U₂Cu₂As₃O (P4/nmm); DFT (r2SCAN); density of states at the Fermi level with spin-orbit coupling: 0.40 per eV per atom
K2PaU2S6 (C2/m); r2SCAN+rVV10 shifted to the HSE06 gap; n (E ∥ b, λ = 589 nm): 1.82; n (λ = 589 nm, E at 6° to a): 1.90; n(589 nm) nearly ⊥ ab: 2.21
AuBi (Fm3̄m); r2SCAN+rVV10; orbital-resolved DOS at E_F for Au 5d (eV⁻¹ per Au atom): 0.11; orbital-resolved DOS at E_F for Bi 6s (eV⁻¹ per Bi atom): 0.018; orbital-resolved DOS at E_F for Bi 6p (eV⁻¹ per Bi atom): 0.68
La5Co2Al3 (Cmcm); DFT (r2SCAN); absorption cross section per unit volume of a small sphere in water from 400 to 700 nm: 16 μm²/μm³; absorption cross section per unit volume of a small sphere in water from 700 to 1350 nm: 4.5 μm²/μm³